r²SCAN gives hexagonal Nb$_{2}$Ir$_{3}$Co$_{3}$ (P$\bar{6}$m2, no. 187) an energy of formation of -0.4 eV per atom. PET-MAD-S 1.6 (machine-learned potential) gives tetragonal Pd$_{6}$AuAg (P4/mmm, no. 123) (remark: without LO-TO splitting) a top optical phonon of 203 cm⁻¹.